We ran r²SCAN molecular dynamics on one impact of a neutral 14.3 eV Xe atom on clean (111) surface of platinum (approach at 45° from perpendicular, extrapolated incoming path passing two first-layer Pt atoms at 1.61 and 0.84 Å, target temperature 0 K, depth increasing inward from the highest host atom) (remark: one trajectory, not a mean) and found that its kinetic energy of the projectile (at 1.3 fs) is 14.36 eV, its kinetic energy of the projectile (at 16.5 fs) is 14.39 eV, its kinetic energy of the projectile (at 30.6 fs) is 14.41 eV, its kinetic energy of the projectile (at 44.8 fs) is 14.34 eV, its kinetic energy of the projectile (at 59 fs) is 13.81 eV and its kinetic energy of the projectile (at 74 fs) is 10.61 eV.
When one impact of a neutral 15 eV Ar atom on fluorine-terminated silicon (100) in the 2×1 reconstruction (one F at each end of every dimer) (incident along the normal, aimed at a point 0.1 Å from the highest Si atom, on a line that passes 0.59 Å from F 1.5 Å above the top and 0.10 Å from Si at the top, slab at 0 K, depths below the host's highest atom, negative above it) is calculated with r²SCAN molecular dynamics (remark: one trajectory, not a mean), the kinetic energy of the projectile (at 59.1 fs) is 1.49 eV, the kinetic energy of the projectile (at 99.9 fs) is 0.22 eV, the kinetic energy of the projectile (at 142.4 fs) is 0.41 eV, the kinetic energy of the projectile (at 184.4 fs) is 0.57 eV, the kinetic energy of the projectile (at 253.4 fs) is 0.76 eV and the kinetic energy of the projectile (at 286.4 fs) is 0.75 eV.
We ran r²SCAN molecular dynamics on one impact of a neutral 15 eV He atom on clean (100) surface of tungsten (normal incidence, impact parameters 1.18 Å to top-layer W and 1.37 Å to W at depth 1.5 Å, slab at 0 K, depth measured from the topmost host atom, positive inward) (remark: one trajectory, not a mean) and found that its kinetic energy of the projectile (at 16.3 fs) is 9.40 eV, its kinetic energy of the projectile (at 19.5 fs) is 7.23 eV, its kinetic energy of the projectile (at 29 fs) is 3.36 eV, its kinetic energy of the projectile (at 53.7 fs) is 0.15 eV, its kinetic energy of the projectile (at 118.7 fs) is 1.04 eV and its kinetic energy of the projectile (at 177.1 fs) is 1.88 eV.
We ran r²SCAN molecular dynamics on one impact of a neutral 5 eV F atom on clean (-111) surface of monoclinic HfO2 (incident along the normal, on a line that passes 0.80 Å from O 1.2 Å below the top and 1.59 Å from Hf 1.2 Å below the top, slab at 0 K, at the moment of the greatest force on the projectile) (remark: the total energy wasn't well conserved; one trajectory, not a mean) and found that its kinetic energy of the projectile is 0.59 eV.
When one impact of a neutral 15 eV Ar atom on rearranged form of amorphous SiO2 with F (incident along the normal, aimed at a point 0.1 Å from the middle of the widest gap between the top atoms, on a line that passes 1.84 Å from F 0.5 Å below the top and 1.56 Å from O 1.2 Å below the top, slab at 0 K, depths below the host's highest atom, negative above it) is calculated with r²SCAN molecular dynamics (remark: the total energy wasn't well conserved; one trajectory, not a mean; a learned potential made the glass), the kinetic energy of the projectile (at 53 fs) is 9.29 eV, the kinetic energy of the projectile (at 63 fs) is 7.43 eV, the kinetic energy of the projectile (at 72.7 fs) is 3.26 eV, the kinetic energy of the projectile (at 133.5 fs) is 0.82 eV, the kinetic energy of the projectile (at 234.5 fs) is 0.82 eV and the kinetic energy of the projectile (at 354.5 fs) is 0.27 eV.
When one impact of a neutral 30 eV Ar atom on graphite (0001) substrate (projectile launched perpendicular to the surface, aimed to miss one top-layer carbon atom by 0.70 Å and another by 0.72 Å, 0 K target, depths taken from the highest host atom, negative above it) is calculated with r²SCAN molecular dynamics (remark: one trajectory, not a mean), the kinetic energy of the projectile (at 1.1 fs) is 30.02 eV, the kinetic energy of the projectile (at 6.5 fs) is 29.67 eV, the kinetic energy of the projectile (at 12 fs) is 26.90 eV, the kinetic energy of the projectile (at 18.1 fs) is 16.15 eV, the kinetic energy of the projectile (at 21.2 fs) is 9.65 eV and the kinetic energy of the projectile (at 38.4 fs) is 0.03 eV.
We ran r²SCAN molecular dynamics on one impact of a neutral 75 eV Ar atom on bare Cu(111) (incident along the normal, aimed at a point 0.1 Å from the highest Cu atom, on a line that passes 0.10 Å from Cu at the top and 1.36 Å from Cu 2.1 Å below the top, slab at 0 K, depths below the host's highest atom, negative above it) (remark: the pseudopotentials make the closest collision's repulsion too high; one trajectory, not a mean) and found that its kinetic energy of the projectile (at 24.4 fs) is 5.56 eV, its kinetic energy of the projectile (at 35.3 fs) is 6.69 eV, its kinetic energy of the projectile (at 46.5 fs) is 7.02 eV, its kinetic energy of the projectile (at 58.3 fs) is 7.14 eV, its kinetic energy of the projectile (at 69 fs) is 7.16 eV and its kinetic energy of the projectile (at 80 fs) is 7.17 eV.
We ran r²SCAN molecular dynamics on one impact of a neutral 25 eV Ar atom on restructured a-Si3N4 with NH2 and NH (incident along the normal, on a line that passes 1.32 Å from N 3.1 Å below the top and 1.86 Å from N 2.8 Å below the top, slab at 0 K, depths below the host's highest atom, negative above it) (remark: one trajectory, not a mean; a learned potential made the glass) and found that its kinetic energy of the projectile (at 1.2 fs) is 25.03 eV, its kinetic energy of the projectile (at 7.1 fs) is 25.03 eV, its kinetic energy of the projectile (at 13 fs) is 24.91 eV, its kinetic energy of the projectile (at 19 fs) is 23.97 eV, its kinetic energy of the projectile (at 25.2 fs) is 19.78 eV and its kinetic energy of the projectile (at 33.8 fs) is 7.11 eV.